DFT results

compound & space group & case & theory & remark & average electron effective mass [m₀] & lab value \\
\hline
cubic antiperovskite Ca$_3$NSb & - & -1% (111) biaxial strain & PBE+D4 & doubtful: the gap is so narrow that the bands may be inverted & 0.13 & - \\
rhombohedral sodium azide & - & under 7.5 GPa & PBEsol+D3(BJ) & - & 1.31 & - \\
B2 Ga1 P3 & I-4m2 & - & DFT-PBE & - & 0.33 & - \\
rock-salt barium sulphide & - & - & DFT (r2SCAN) & - & 0.44 & - \\
zinc-blende BeSe & F-43m & - & AM05+U & - & 0.35 & - \\
Ni1 Sb1 Sc1 & F-43m & at the lattice parameters of LuNiSb & DFT-PBEsol & doubtful: the gap is so narrow that the bands may be inverted & 0.84 & - \\
lithium selenide & Fm-3m & at the lattice parameters of Li$_2$S & LDA+SOC & - & 0.34 & - \\
cadmium cyanamide & R-3m & - & DFT-PBEsol & - & 0.69 & - \\
K1 Na3 O2 & Pn-3m & - & WC & - & 0.34 & - \\
rock-salt calcium telluride & Fm-3m & under 1 GPa & DFT-PBEsol & - & 0.32 & - \\
matlockite-type BaFI & P4/nmm & - & GLLB-SC & - & 0.45 & - \\
rock-salt cesium fluoride & - & - & DFT (r2SCAN) & - & 0.42 & - \\
zinc-blende gallium(III) phosphide & F-43m & +0.75% (001) biaxial strain & DFT-PBEsol & doubtful: the k-points may have missed a band edge, or a crossing of bands & 0.33 & GaP (F-43m): electron mass = 0.25 m_e (n-type, cyclotron mass, B along [100], pulsed-field cyclotron resonance) \\
zinc-blende ZnO & - & under 5 GPa & DFT-PBEsol & - & 0.13 & ZnO (P63mc) at ambient pressure: electron mass = 0.29 m_e \\
3C-silicon carbide & - & - & DFT-PBE & doubtful: the result may have an error that comes from the set-up or the analysis & 0.29 & electron mass = 0.31 m_e (zincblende) \\
wurtzite aluminum nitride & P6$_3$mc & +1% (0001) biaxial strain & GLLB-SC & - & 0.32 & - \\
B1 lead(II) selenide & - & +2.25% (001) biaxial strain & DFT (LDA) & doubtful: the gap is so narrow that the bands may be inverted & 0.11 & unstrained PbSe (Fm-3m): electron mass = 0.07 m_e (300 K) \\
lanthanum oxychloride & P4/nmm & under 4.5 GPa & r2SCAN+D4 & - & 0.65 & - \\
As1 Cl6 Li1 & R-3 & - & DFT (LDA) & doubtful & 1.83 & - \\
I4 Li3 Na1 & Pm-3m & - & PBE+D3 & - & 0.31 & - \\
rock-salt CaSe & Fm-3m & - & DFT (LDA) & - & 0.37 & - \\
Al1 B2 N2 P1 & I-4m2 & +2.4% (001) biaxial strain & DFT-PBEsol & - & 0.35 & - \\
antifluorite lithium telluride & - & +1.2% axial strain in the [111] direction & GLLB-SC & - & 0.37 & - \\
F6 K2 Na1 Rh1 & Fm-3m & - & DFT (LDA) & - & 1.77 & - \\
macedonite (PTO) & - & under biaxial strain of +2% in the (001) plane, other dimensions fixed & DFT-PBEsol & doubtful & 0.86 & - \\
Al2 In1 N4 Sc1 & P4mm & - & DFT-PBEsol & doubtful & 0.26 & - \\
Al1 Ba1 H1 Si1 & P3m1 & - & DFT-PBEsol & - & 0.27 & - \\
Al2 P1 Sb1 & P-4m2 & - & DFT (LDA) & doubtful & 0.21 & - \\
Al2 Ga1 In1 N4 & P-42m & - & vdW-DF-cx & - & 0.20 & - \\
zinc-blende gallium antimonide & - & under 3 GPa & DFT (LDA) & doubtful & 0.03 & GaSb (cubic (Td), F-43m) at ambient pressure: electron mass = 0.042 m_e (single crystal) \\
CsK2P & Fm-3m & - & DFT (LDA) & - & 0.14 & - \\
zinc-blende cadmium telluride & F-43m & +0.5% (001) biaxial strain & DFT-PBEsol & - & 0.05 & unstrained CdTe (zincblende, F-43m): electron mass = 0.1 m_e \\